[r²SCAN] SrCu2Ge2 (I4/mmm) (remark: without LO-TO splitting): highest optical phonon frequency at Γ = 205 cm⁻¹
[r2SCAN+U] Sr2YCu2MnO7 (Ima2) (remark: without LO-TO splitting): highest optical phonon frequency at Γ = 650 cm⁻¹
[r²SCAN] In3GaN4 (Cm) (remark: without LO-TO splitting): highest optical phonon frequency at Γ = 618 cm⁻¹
[r²SCAN] lithium calcium silicate (I-42m) (remark: without LO-TO splitting): highest optical phonon frequency at Γ = 889 cm⁻¹
[r²SCAN] YMn2Si2 (I4/mmm) (remark: without LO-TO splitting): highest optical phonon frequency at Γ = 375 cm⁻¹
[r²SCAN] SrNiSi3 (I4mm) (remark: without LO-TO splitting): highest optical phonon frequency at Γ = 352 cm⁻¹
[r²SCAN] Rb2Al2Si3O10 (Fdd2) (remark: without LO-TO splitting): highest optical phonon frequency at Γ = 1106 cm⁻¹
[r²SCAN] lithium dihydrogen phosphite (Pna21) (remark: without LO-TO splitting): highest optical phonon frequency at Γ = 2733 cm⁻¹
[r2SCAN+rVV10] CaLa2Te4 (P2/m) (remark: without LO-TO splitting): highest optical phonon frequency at Γ = 183 cm⁻¹
[r2SCAN+U] SrLa3Ni2O8 (Amm2) (remark: has imaginary modes; without LO-TO splitting): highest optical phonon frequency at Γ = 675 cm⁻¹
[r²SCAN] Cu2FeGeS4 (I-42m) (remark: without LO-TO splitting): highest optical phonon frequency at Γ = 360 cm⁻¹
[r²SCAN] CsNbO(SO4)2 (Pnma) (remark: has imaginary modes; without LO-TO splitting): highest optical phonon frequency at Γ = 1341 cm⁻¹